Calculated properties

| Formula | System | Method | Remark | Result |
|---|---|---|---|---|
| hexagonal La2O3 with a bare (0001) surface | Cl atom (bonded to 3 La of the surface) of the adsorbed product of the step MoO2Cl2 → MoO2Cl* + Cl*, at a coverage of 0.83/nm² | r2SCAN on r2SCAN+rVV10 geometries | the product may have lower forms; a little less sure, as it converged slowly | Cl Bader charge (core-hole state, incl. hole charge) 0.02 e; ΔN_Bader of the adsorbate (core-hole state minus ground state, overestimates charge transfer) 0.13 |
| Si-N bond breaking in silicon oxynitride (modeled by the cluster Si(OSiH3)3-NHSiH3) by H2O with assistance from H3PO4 in aqueous solution | 3 extra explicit H2O, [etchant] = 1 M, associative pathway | PBE0-D3(BJ)/SMD//B3LYP-D4 | this method missed its lab check; the change with temperature is unreliable; ωB97M-V's Si-N barriers are far below those from measured etch rates | log10 of the reaction rate per bond in 1/s from the Eyring equation at 80 °C with 1 M etchant 1.1; log10 of the reaction rate per bond in 1/s from the Eyring equation at 160 °C with 1 M etchant 1.3 |
| amorphous Si3N4 with 4.3 NH2 and 4.3 NH per nm² | reaction N-H* + Si(nPr)(OMe)3 → N-Si(nPr)(OMe)2* + MeOH (Si(nPr)(OMe)3 = trimethoxy(propyl)silane), 1.16 nm² cell, gas at 10 Pa | transition-state theory on HSE06-D3(BJ)//r2SCAN+rVV10 | r2SCAN+rVV10 missed its lab check on sticking probabilities; its edge-sharing tetrahedra may be unusually reactive; one patch of a glass that a learned potential made; the slab has a lower form | Arrhenius activation energy for reaction from the adsorbed state (250 °C) 1.31 eV; log10 of the rate constant from the adsorbed state in s⁻¹ at 250 °C -1.7; log10 kr (reverse reaction, kr in s⁻¹) at 250 °C -1.1; log10 of the reaction probability per surface collision at 250 °C -13.0 |
| one Pd atom on free-standing pristine monolayer 1T-SnS2 | at the transition state for passing through | r2SCAN+rVV10 | - | deformation energy of the sheet 2.47 eV |